At the TASK level, arsenic vacancy (V_As) in the vicinity of the HfO2/GaAs(110) interface (7.1 Å into the GaAs from interface 1, the upper (110) face of GaAs against HfO2, at a site bonded to 4 Ga) (remark: one site in one model; the same calculation in HSE06 missed its lab check) shows an ε(+1/-1) − E_VBM, GaAs of 0.58 eV.